| formula | symmetry | system | functional | result |
|---|---|---|---|---|
| Y2Sc2ZrP3 | C222_1 | - | r2SCAN+rVV10 | volume 19.6 Å³ per atom |
| tetragonal Zr2Fe | - | NSP calculation | r2SCAN | density 7.10 g/cm³; cohesive energy 5.30 eV/atom; states at Fermi level 0.791 per eV per atom |
| FeAl3N4 | P-42m | - | r2SCAN | bulk modulus 200 GPa |
| V6NiGe | Pm-3 | - | r2SCAN | magnetic moment 0.39 μB per atom |
| Fe5In3O12 | P-31m | - | r2SCAN+U | bulk modulus 190 GPa |
| Cu2Ga2O5 | Cmc2_1 | - | r2SCAN | magnetic moment 0.00 μB per atom |
| NaZnAl2N3 | P6_3/mmc | - | r2SCAN | density 3.51 g/cm³; energy above competing phases 245 meV/atom; cohesive energy 4.19 eV/atom |
| Y2CuHfO6 | Pbcn | - | PET-OMat, harmonic, on a structure that the potential relaxed and DFT didn't | lowest optical phonon at Γ (negative if imaginary) by a learned potential 48 cm⁻¹; highest phonon at Γ without the LO shift by a learned potential 700 cm⁻¹; lowest phonon among the waves that double the cell (negative if imaginary) by a learned potential 29 cm⁻¹; most imaginary phonon (negative, or 0 if there is none) by a learned potential 0 cm⁻¹; top of the phonon spectrum by a learned potential 704 cm⁻¹; mean phonon frequency by a learned potential 309 cm⁻¹ |